DFT results

| formula | system | theory | remark | harmonic wavenumber [cm-1] |
|---|---|---|---|---|
| alpha-cristobalite SiO2 (101) surface carrying 4.9 × 10¹⁴ single silanols/cm² | loss peak (mostly the Si-O stretch of O bonded to Ge and Si; the lower in wavenumber of 2 such) in the infrared difference spectrum (after less before, reacting groups only, field normal to the surface, 20 cm-1 line width) of the step Ge-O-H* + HfCl4 → Ge-O-HfCl3* + HCl (earlier: GeCl4 binds at O-H and loses Cl as HCl, then H2O replaces the grafted group's Cl with OH, releasing HCl (three times)), supercell cross-section 1.6 nm² | r²SCAN+rVV10 | such values missed their lab check in r2SCAN+rVV10; the product may have lower forms | 1108 |